Simulation summary

When a 2D sheet of HfSeTe [#12] (2 ML) is calculated with rVV10, the electron work function is 4.98 eV. We ran r²SCAN+rVV10 on a (001)-oriented Ni4P2Yb surface [#136] (3.5 Å thick layer) and found that its electron work function is 4.02 eV.